Simulation summary

Compound & Space group & Functional & Result \\
\hline
MoTaO5 & C2/c & r2SCAN+U & mean Bader basin volume (Ta) 9.1 Å³; mean Bader basin volume (Mo) 9.6 Å³; mean Bader basin volume (O) 13.2 Å³ \\
IrTi3N & Cmcm & DFT (r2SCAN) & mean Bader basin volume (Ti) 10.0 Å³; mean Bader basin volume (Ir) 25.7 Å³; mean Bader basin volume (N) 11.4 Å³ \\
LaAsTe & Pnma & r2SCAN+rVV10 & mean Bader basin volume (La) 21.9 Å³; mean Bader basin volume (As) 26.3 Å³; mean Bader basin volume (Te) 37.2 Å³ \\
SnLiK & I4/mmm & DFT (r2SCAN) & mean Bader basin volume (K) 26.8 Å³; mean Bader basin volume (Li) 4.6 Å³; mean Bader basin volume (Sn) 67.2 Å³ \\
MgTi4AlN2 & P-6m2 & DFT (r2SCAN) & mean Bader basin volume (Mg) 8.0 Å³; mean Bader basin volume (Ti) 14.3 Å³; mean Bader basin volume (Al) 21.1 Å³; mean Bader basin volume (N) 11.5 Å³ \\
Au9Pd4Sc11 & Cmmm & DFT (r2SCAN) & mean Bader basin volume (Sc) 10.9 Å³; mean Bader basin volume (Pd) 22.2 Å³; mean Bader basin volume (Au) 26.9 Å³ \\
YSc2Ga2 & P4/mbm & DFT (r2SCAN) & mean Bader basin volume (Y) 20.9 Å³; mean Bader basin volume (Sc) 13.3 Å³; mean Bader basin volume (Ga) 31.2 Å³ \\
SnMgPb2Cl8 & P2/m & r2SCAN+rVV10 & mean Bader basin volume (Pb) 24.0 Å³; mean Bader basin volume (Mg) 5.7 Å³; mean Bader basin volume (Sn) 23.0 Å³; mean Bader basin volume (Cl) 32.6 Å³ \\
Zn3PdHf2 & P6/mmm & DFT (r2SCAN) & mean Bader basin volume (Hf) 15.0 Å³; mean Bader basin volume (Pd) 20.6 Å³; mean Bader basin volume (Zn) 16.4 Å³ \\
AgKSeO4 & P31c & DFT (r2SCAN) & mean Bader basin volume (K) 21.2 Å³; mean Bader basin volume (Ag) 22.7 Å³; mean Bader basin volume (Se) 8.5 Å³; mean Bader basin volume (O) 17.0 Å³ \\
La8Al2Si & C2/m & DFT (r2SCAN) & mean Bader basin volume (La) 29.7 Å³; mean Bader basin volume (Al) 35.6 Å³; mean Bader basin volume (Si) 32.5 Å³ \\
V5Ga & Cmmm & DFT (r2SCAN) & mean Bader basin volume (V) 13.0 Å³; mean Bader basin volume (Ga) 17.3 Å³ \\